[r²SCAN+rVV10] Sr2VS4 (Pnn2): C11 = 62.3 GPa, C12 = 28.2 GPa, C13 = 36.7 GPa, C22 = 52.6 GPa, C23 = 19.2 GPa, C33 = 84.2 GPa
[r²SCAN] Zr₃CN₂ (Immm): real part of the dielectric function at 633 nm = -5.9, imaginary permittivity ε″ at 633 nm = 2.4
[r²SCAN] Pd8SnSb2 (C2/m): resistivity–mean free path product along the worst axis = 18.3 ×10⁻¹⁶ Ω m²
[r²SCAN] Sc₄Pt₃Ga (R-3m): E_f = -1.1 eV atom⁻¹
[r²SCAN] Mn₂Ru₃Ga (Cmmm): volume scaling exponent of the magnetic moment = 0.98, bulk modulus B = 213 GPa
[r²SCAN] LaMnGa₃ (I-4m2): total magnetic moment per atom = 0.8 μB per atom
[r²SCAN] ScZn₂Al (P4/mmm): V_zz(Sc) = -0.16 ×10²¹ V/m², EFG asymmetry parameter η at the Sc site = 0.00, size of the Sc NMR quadrupolar coupling C_Q = 0.829 MHz, position of the highest-frequency peak in the scandium NQR spectrum = 0.178 MHz, V_zz(Zn) = 2.24 ×10²¹ V/m², EFG asymmetry parameter η at the Zn site = 0.61
[r²SCAN+U] CeCr₃(BO₃)₄ (R32): V_zz(Cr) = 1.07 ×10²¹ V/m², EFG asymmetry parameter η at the Cr site = 0.72, size of the Cr NMR quadrupolar coupling C_Q = 3.89 MHz, position of the highest-frequency peak in the chromium NQR spectrum = 2.11 MHz
[r²SCAN+rVV10] K4ScPu3Te8 (R-3m): m_e* = 11.00 m₀
[r²SCAN+rVV10] Cs₆AgO₂ (C2/m): E_f = -0.7 eV atom⁻¹
[r²SCAN+U] Ba₂NiRhO₆ (Fm-3m): 5p orbital population per Ba atom (occupied states) = 5.9, occupied Ba 5p band center relative to the valence band maximum = -10.27 eV, 3d orbital population per Ni atom (occupied states) = 8.1, occupied Ni 3d band center relative to the valence band maximum = -3.28 eV, 4d orbital population per Rh atom (occupied states) = 6.5, occupied Rh 4d band center relative to the valence band maximum = -4.71 eV
[r²SCAN] La2BiCuS5 (Pnma): C11 = 96.6 GPa, C12 = 49.0 GPa, C13 = 52.4 GPa, C22 = 151 GPa, C23 = 57.9 GPa, C33 = 115 GPa
[r²SCAN] KBaB5O9 (P21/c): average Bader charge of K = 0.88 e, average Bader charge of Ba = 1.68 e, average Bader charge of B = 2.43 e, average Bader charge of O = -1.63 e
[r²SCAN+rVV10] C₃H₃NO₂S₂ (P2₁/c): 2p orbital population per C atom (occupied states) = 2.7, occupied C 2p band center relative to the valence band maximum = -5.18 eV, 1s orbital population per H atom (occupied states) = 0.6, occupied H 1s band center relative to the valence band maximum = -6.36 eV, 2p orbital population per O atom (occupied states) = 4.4, occupied O 2p band center relative to the valence band maximum = -3.41 eV
[r²SCAN] W₃Al₂Si₄ (C2): DOS at E_F = 0.37 per eV per atom
[r²SCAN+rVV10] C₁₀H₁₄O₅ (P-1): C44 = 6.3 GPa, C55 = 7.6 GPa, C66 = 6.7 GPa, C14 = -1.3 GPa, C15 = 5.2 GPa, C16 = -3.9 GPa